Computed values

ScRh3B2 [P6/mmm, #191], +4.5% shear strain between [0001] and [1-100]; r2SCAN meta-GGA; nearest-neighbor distance averaged over all atoms 2.279 angstrom; minimum distance from Rh to its nearest neighbors 2.121 angstrom; longest Rh–X distance (X = first-shell neighbor) 2.220 angstrom
Cd3N2 [C2/m, #12], on the lattice of Ca3N2; r2SCAN meta-GGA; nearest-neighbor distance averaged over all atoms 2.235 angstrom; mean first-shell distance ⟨R⟩ for the Cd site 2.550 angstrom
RbKNaAs [P6_3mc, #186], on the lattice of RbKNaSb; HSE06 hybrid DFT; nearest-neighbor distance averaged over all atoms 3.461 angstrom; avg. NN distance at the As site (3 neighbors) 3.276 angstrom
Nb3SeTe8 [C2/m, #12], +3.38% shear strain between [100] and [010]; r²SCAN+D3(BJ); nearest-neighbor distance averaged over all atoms 2.762 angstrom; minimum distance from Te to its nearest neighbors 2.733 angstrom; longest Te–X distance (X = first-shell neighbor) 2.975 angstrom
SrInAlTe4 [P4/nbm], on the lattice of BaInAlTe4; r2SCAN meta-GGA; nearest-neighbor distance averaged over all atoms 2.814 angstrom; avg. NN distance at the Sr site (8 neighbors) 3.615 angstrom
TiO2 [Pca21], on the lattice of HfO2; r2SCAN meta-GGA (remark: doubtful: two programs disagree under PBEsol); nearest-neighbor distance averaged over all atoms 1.871 angstrom; avg. NN distance at the Ti site (7 neighbors) 2.148 angstrom
Pt2ZrTiS4Se4 [C2/m, #12], on the lattice of Hf2ZrTiS4Se4; r²SCAN+D3(BJ); nearest-neighbor distance averaged over all atoms 2.492 angstrom; avg. NN distance at the Pt site (6 neighbors) 2.472 angstrom
AgCNS [Pnnm], +1.5% biaxial strain in the (001) plane, other dimensions held; HSE06 hybrid DFT; nearest-neighbor distance averaged over all atoms 1.548 angstrom; minimum distance from C to its nearest neighbors 1.158 angstrom; longest C–X distance (X = first-shell neighbor) 1.158 angstrom
BaCuGaSn2 [I4mm, #107], on the lattice of BaPtGaSn2; r2SCAN meta-GGA; nearest-neighbor distance averaged over all atoms 2.790 angstrom; avg. NN distance at the Cu site (5 neighbors) 2.676 angstrom
MgCdCu2 [I4/mmm, #139], on the lattice of MgAgCu2; r2SCAN meta-GGA; nearest-neighbor distance averaged over all atoms 2.733 angstrom; avg. NN distance at the Cd site (12 neighbors) 2.734 angstrom
OsAlCl6 [R-3m, #166], on the lattice of OsTlCl6; r2SCAN meta-GGA; nearest-neighbor distance averaged over all atoms 2.273 angstrom; avg. NN distance at the Al site (14 neighbors) 3.647 angstrom
Sr2RuN2 [I4/mmm, #139], on the lattice of Ba2RuN2; r2SCAN meta-GGA; nearest-neighbor distance averaged over all atoms 2.246 angstrom; avg. NN distance at the Sr site (5 neighbors) 2.932 angstrom
Ca2Os2Ge2C [C2/m, #12], on the lattice of Ca2Fe2Ge2C; r2SCAN meta-GGA; nearest-neighbor distance averaged over all atoms 2.234 angstrom; mean first-shell distance ⟨R⟩ for the Os site 1.845 angstrom
Ta3AlB8 [P6/mmm, #191], on the lattice of Mg3AlB8; r2SCAN meta-GGA; nearest-neighbor distance averaged over all atoms 1.983 angstrom; avg. NN distance at the Ta site (12 neighbors) 2.472 angstrom
HfAs2O6F2 [P-3m1, #164], on the lattice of HfP2O6F2; HSE06+D3; nearest-neighbor distance averaged over all atoms 1.679 angstrom; avg. NN distance at the As site (4 neighbors) 1.650 angstrom
Ca2ScO3Cl [P4/nmm, #129], on the lattice of Sr2ScO3Cl; r2SCAN meta-GGA; nearest-neighbor distance averaged over all atoms 2.228 angstrom; mean first-shell distance ⟨R⟩ for the Ca site 2.413 angstrom
CuMn2InS4 [I-42m], on the lattice of CuMn2InSe4; HSE06 hybrid DFT; nearest-neighbor distance averaged over all atoms 2.533 angstrom; avg. NN distance at the S site (4 neighbors) 2.544 angstrom
Sn7C [Pm, #6], +1.8% shear strain between [001] and [010]; r2SCAN meta-GGA; nearest-neighbor distance averaged over all atoms 2.525 angstrom; minimum distance from C to its nearest neighbors 2.223 angstrom; longest C–X distance (X = first-shell neighbor) 2.445 angstrom
ScAgSe2 [P3m1, #156], on the lattice of ScAgS2; r2SCAN meta-GGA; nearest-neighbor distance averaged over all atoms 2.507 angstrom; mean first-shell distance ⟨R⟩ for the Se site 2.598 angstrom
Ir2Si [P-62m, #189], on the lattice of Pt2Si; r2SCAN meta-GGA; nearest-neighbor distance averaged over all atoms 2.411 angstrom; mean first-shell distance ⟨R⟩ for the Ir site 2.684 angstrom
ScHfRuPt [F-43m], on the lattice of ScHfRuCo; r2SCAN meta-GGA; nearest-neighbor distance averaged over all atoms 2.743 angstrom; avg. NN distance at the Pt site (8 neighbors) 2.743 angstrom
SrCaSb4 [P-1, #2], +1% biaxial strain in the (001) plane, other dimensions held; r2SCAN meta-GGA; nearest-neighbor distance averaged over all atoms 3.062 angstrom; minimum distance from Ca to its nearest neighbors 3.340 angstrom; longest Ca–X distance (X = first-shell neighbor) 4.229 angstrom
zinc blende BeSe, +2.4% biaxial strain in the (111) plane, other dimensions held; r2SCAN meta-GGA; nearest-neighbor distance averaged over all atoms 2.249 angstrom; minimum distance from Se to its nearest neighbors 2.249 angstrom; longest Se–X distance (X = first-shell neighbor) 2.281 angstrom
In3GaAsPSb2 [Cm], -1.5% biaxial strain in the (001) plane, other dimensions held; r2SCAN meta-GGA; nearest-neighbor distance averaged over all atoms 2.540 angstrom; minimum distance from In to its nearest neighbors 2.595 angstrom; longest In–X distance (X = first-shell neighbor) 2.807 angstrom